DFT results

1. Al$_{2}$SnO$_{5}$ (C2/c): r²SCAN shear modulus 121 GPa, Young's modulus E 306 GPa
2. HoTaOs2 (Fm-3m): PBE bulk modulus B 209 GPa
3. BeP$_{2}$O$_{4}$F$_{4}$ (Cc): r²SCAN+rVV10 enthalpy of formation -2.77 eV/atom
4. RbScSiO$_{4}$ (P31c): DD-r²SCANH with spin-orbit coupling lowest direct band-to-band transition energy minus band gap in DD-r2SCANH 0.00 eV
5. RbKMo$_{2}$F$_{6}$ (I422): r²SCAN+U cell volume per atom 18.7 Å³ per atom
6. RbCrTi$_{3}$O$_{8}$ (P1): HSE06 computed smallest valence-to-conduction band separation at the same k-point 3.72 eV
7. ScMnFe$_{4}$Si$_{4}$ (Pmc2$_{1}$): r²SCAN computed smallest valence-to-conduction band separation at the same k-point 0.19 eV
8. Mn$_{2}$CrI$_{3}$Br$_{4}$ (C2/m): r²SCAN+rVV10 magnetic moment per atom 1.30 μ_B/atom
9. Rb$_{2}$CuInBr$_{6}$ (Fm$\bar{3}$m): HSE06 computed smallest valence-to-conduction band separation at the same k-point 0.47 eV
10. MnNbSbO$_{6}$ (Cmmm): r²SCAN+U computed band gap 1.73 eV
11. Gd$_{2}$Pt$_{12}$B$_{5}$ (Cm): r²SCAN enthalpy of formation -0.62 eV/atom
12. SrCaCdP$_{2}$ (P3m1): r²SCANh enthalpy of formation -1.10 eV/atom
13. BaYFe$_{2}$O$_{5}$ (Pmma): r²SCAN+U enthalpy of formation -2.61 eV/atom
14. LaRh$_{3}$B$_{2}$ (P6/mmm): r²SCAN enthalpy of formation -0.72 eV/atom
15. BeSiO$_{3}$ (P4$_{1}$22): DD-r²SCANH computed band gap 9.60 eV
16. Co$_{2}$Ge$_{3}$Se$_{8}$ (I$\bar{4}$): r²SCAN theoretical density 4.99 g/cm^3, energy above the convex hull of competing phases 27 meV/atom, cohesive energy (E$_{coh}$) 3.48 eV/atom
17. Sc$_{4}$NiAlSi$_{4}$ (Pmmn): r²SCAN cell volume per atom 17.1 Å³ per atom
18. nickel(III) fluoride (R$\bar{3}$), double counting: following, kelvin: 600: PBEsol+DMFT at 600 K with no U on the anions, paramagnetic energy gap from paramagnetic DMFT 1.2 eV, maximum persistent local magnetic moment along one axis in the paramagnetic state (DMFT) 1.8 μB, highest DMFT-calculated instantaneous local moment along the quantization axis 1.85 μB
19. NaBeP (P-6m2): HSE06 computed smallest valence-to-conduction band separation at the same k-point 2.41 eV
20. uranium digermanide (Cmmm): r²SCAN magnetic moment per atom 0.00 μ_B/atom; vs expt.: saturation moment per atom 0.493 μB (orthorhombic, ordered moment)
21. KCuVSe$_{3}$ (Cmcm): r²SCAN cell volume per atom 22.7 Å³ per atom
22. scheelite-type NH$_{4}$IO$_{4}$: r²SCAN+D4 cell volume per atom 11.1 Å³ per atom
23. TlCaAgTe2 (I-4m2): r²SCAN+rVV10 enthalpy of formation -0.74 eV/atom
24. KNaTa2O6 (I4/mmm): r²SCAN cell volume per atom 12.5 Å³ per atom